formula; system; theory; remark; result
Ru(0001) surface with a 1/4 ML p(2×2) oxygen adlayer in hcp hollow sites; Cl atom (bonded to Si) of intact adsorbed SiH2Cl2, θ = 0.99 nm⁻²; r2SCAN ΔSCF on r2SCAN+rVV10 geometries; "not checked against measurements; at best metastable, as a reacted form is lower; the hole is probably overscreened in this small cell; a charge-transfer final state, so the main line may lie higher"; "Cl 2p3/2 XPS chemical shift referenced to Cl bonded to Si in the free SiH2Cl2 molecule after addition of the adsorbate-free surface's work function -1.08 eV; core-hole screening part of the Cl 2p3/2 CLS relative to Cl bonded to Si in an isolated SiH2Cl2 molecule, with the pre-adsorption surface work function added to the binding energy -1.68 eV"
half-monolayer (2×1) phase of O in triply coordinated sites on Mo(110); "Cl atom (in Cl4Mo; bonded to Mo; one of 2 alike) of reacted MoCl5 (split into Cl4Mo (on Mo and O) and Cl (on Mo)), θ = 0.89 nm⁻²"; PBEsol ΔSCF on r2SCAN+rVV10 geometries; "not checked against measurements; other products may be lower"; Cl 2p3/2 XPS chemical shift referenced to Cl bonded to H in the free HCl molecule after addition of the adsorbate-free surface's work function -4.53 eV